{"formula": "tetragonal RbTlClBr", "sg": "P4/mmm, #123", "case": "neutral interstitial rubidium, 32-atom supercell", "xc": "r2SCAN+rVV10", "net magnetic moment of the simulation cell (spin only) [μ_B]": 1, "largest single-site spin moment (m_max) [μ_B]": 0.101}
{"formula": "chalcopyrite CuGaTe2", "case": "substitutional chromium impurity at the copper site, 1 in every 10 substituted", "xc": "PBEsol", "net magnetic moment of the simulation cell (spin only) [μ_B]": 5, "largest single-site spin moment (m_max) [μ_B]": 3.859}
{"formula": "trigonal In3GaSe2S2", "sg": "P3m1, #156", "case": "substitutional arsenic impurity at the sulfur site (site 4 of 4), 1 in every 12 substituted", "xc": "rVV10", "remark": "doubtful: the moment doesn't fit the electron count, so bands are partly filled on this k-mesh", "net magnetic moment of the simulation cell (spin only) [μ_B]": 0.550, "largest single-site spin moment (m_max) [μ_B]": 0.080}
{"formula": "rhombohedral ScAl2CNO", "sg": "R-3m, #166", "case": "substitutional chlorine impurity at the oxygen site, 1 in every 8 substituted", "xc": "PBEsol", "remark": "doubtful", "net magnetic moment of the simulation cell (spin only) [μ_B]": 0.178, "largest single-site spin moment (m_max) [μ_B]": 0.026}
{"formula": "monoclinic Li2ScMnSe4", "sg": "P2/m, #10", "case": "neutral selenium-site vacancy (next to 3 Li, 2 Mn and 1 Sc), 32-atom supercell", "xc": "HSE12s", "net magnetic moment of the simulation cell (spin only) [μ_B]": 18, "largest single-site spin moment (m_max) [μ_B]": 4.629}
{"formula": "CsGaSe2", "sg": "C2/c", "case": "As substituting for Se, 1 in 16", "xc": "PBEsol", "net magnetic moment of the simulation cell (spin only) [μ_B]": 1, "largest single-site spin moment (m_max) [μ_B]": 0.387}
{"formula": "hexagonal NiCl2", "sg": "P6_3mc, #186", "case": "substitutional tellurium impurity at the chlorine site (site 2 of 2), 1 in every 16 substituted", "xc": "LDA", "remark": "doubtful: the moment doesn't fit the electron count, so bands are partly filled on this k-mesh", "net magnetic moment of the simulation cell (spin only) [μ_B]": 14.07, "largest single-site spin moment (m_max) [μ_B]": 1.399}
{"formula": "tetragonal ScSi2TaO8", "sg": "I-4, #82", "case": "neutral silicon-site vacancy (site 1 of 2), 48-atom supercell", "xc": "PBEsol", "net magnetic moment of the simulation cell (spin only) [μ_B]": 4, "largest single-site spin moment (m_max) [μ_B]": 0.625}
{"formula": "tetragonal Tl3CoCl5", "sg": "I4/mcm, #140", "case": "substitutional rubidium impurity at the thallium site (8-fold site), 1 in every 12 substituted", "xc": "PBEsol", "remark": "doubtful: it relaxed to a cell whose proportions differ from the given one's by over 8%", "net magnetic moment of the simulation cell (spin only) [μ_B]": 12, "largest single-site spin moment (m_max) [μ_B]": 2.340}
{"formula": "In2MnTeO8", "sg": "Cmmm", "case": "Pb substituting for In, 1 in 4", "xc": "r2SCAN", "net magnetic moment of the simulation cell (spin only) [μ_B]": 6.926, "largest single-site spin moment (m_max) [μ_B]": 3.013}
{"formula": "monoclinic Mg5NiO6", "sg": "C2/m, #12", "case": "neutral hydrogen interstitial, 36-atom supercell", "xc": "WC", "net magnetic moment of the simulation cell (spin only) [μ_B]": 5, "largest single-site spin moment (m_max) [μ_B]": 1.519}
{"formula": "Cd4Zn4S5Te3", "sg": "P3m1", "case": "Br substituting for S (site 5 of 5), 1 in 15", "xc": "TM", "remark": "doubtful", "net magnetic moment of the simulation cell (spin only) [μ_B]": 0.318, "largest single-site spin moment (m_max) [μ_B]": 0.018}